{"formula": "polar orthorhombic (Pca21) ZrO2 with Al on 12.5% of the cation sites and compensating vacancies on 3.12% of the O sites", "case": "clamped to the polar phase's (001) plane at +2% biaxial strain, in its own lowest orientation, one quasi-random Zr28Al4O62 cell", "xc": "r2SCAN+rVV10", "remark": "not checked against measurements; the best-oriented polar phase is strongly distorted", "pseudocubic lattice parameter, shortest axis [Å]": 4.972, "middle pseudocubic lattice parameter [Å]": 5.127, "length of the longest pseudocubic cell edge [Å]": 5.348}
{"formula": "Mg-doped m-Hf0.75Zr0.25O2 (P21/c), 3.12 cat% Mg, with 1.56% compensating O vacancies", "case": "stress-free, one quasi-random Hf23Zr8MgO63 cell", "xc": "LDA", "remark": "not checked against measurements", "pseudocubic lattice parameter, shortest axis [Å]": 5.065, "middle pseudocubic lattice parameter [Å]": 5.137, "length of the longest pseudocubic cell edge [Å]": 5.228}
{"formula": "P42/nmc tetragonal Hf0.5Zr0.5O2 containing 3.12% gallium and 3.12% phosphorus on the metal sites", "case": "stress-free, one quasi-random Hf15Zr15GaPO64 cell", "xc": "GGA-PBEsol", "remark": "not checked against measurements", "pseudocubic lattice parameter, shortest axis [Å]": 5.052, "middle pseudocubic lattice parameter [Å]": 5.060, "length of the longest pseudocubic cell edge [Å]": 5.174}
{"formula": "antipolar o-HfO2 (Pbca) with 12.5% Al cation substitution compensated by 3.12% vacancies on the O sublattice", "case": "clamped to the polar phase's (111) plane at 0% biaxial strain, in its own lowest orientation, one quasi-random Hf28Al4O62 cell", "xc": "r2SCAN+rVV10", "remark": "not checked against measurements", "pseudocubic lattice parameter, shortest axis [Å]": 4.968, "middle pseudocubic lattice parameter [Å]": 5.018, "length of the longest pseudocubic cell edge [Å]": 5.203}
{"formula": "antipolar orthorhombic (Pbca) ZrO2 with Sr on 3.12% of cation sites, compensating vacancies on 1.56% and uncompensated vacancies on 3.12% of O sites", "case": "stress-free, one quasi-random Zr31SrO61 cell", "xc": "LDA", "remark": "not checked against measurements", "pseudocubic lattice parameter, shortest axis [Å]": 4.987, "middle pseudocubic lattice parameter [Å]": 5.041, "length of the longest pseudocubic cell edge [Å]": 5.210}
{"formula": "HfO2 in the orthorhombic Pbcn structure with 12.5% Ti substitution on the cation sublattice", "case": "clamped to the polar phase's (111) plane at +2% biaxial strain, in its own lowest orientation, one quasi-random Hf28Ti4O64 cell", "xc": "r²SCAN", "remark": "not checked against measurements", "pseudocubic lattice parameter, shortest axis [Å]": 4.962, "middle pseudocubic lattice parameter [Å]": 5.150, "length of the longest pseudocubic cell edge [Å]": 5.542}
{"formula": "antipolar orthorhombic (Pbca) ZrO2 with Er on 6.25% of the cation sites and compensating vacancies on 1.56% of the O sites", "case": "clamped to the polar phase's (111) plane at +2% biaxial strain, in its own lowest orientation, one quasi-random Zr30Er2O63 cell", "xc": "LDA", "remark": "not checked against measurements", "pseudocubic lattice parameter, shortest axis [Å]": 5.051, "middle pseudocubic lattice parameter [Å]": 5.096, "length of the longest pseudocubic cell edge [Å]": 5.251}
{"formula": "antipolar orthorhombic (Pbca) HfO2 with Sc on 9.38% of the cation sites and P on 9.38% of the cation sites", "case": "stress-free, one quasi-random Hf26Sc3P3O64 cell", "xc": "GGA-PBEsol", "remark": "not checked against measurements", "pseudocubic lattice parameter, shortest axis [Å]": 5.020, "middle pseudocubic lattice parameter [Å]": 5.069, "length of the longest pseudocubic cell edge [Å]": 5.215}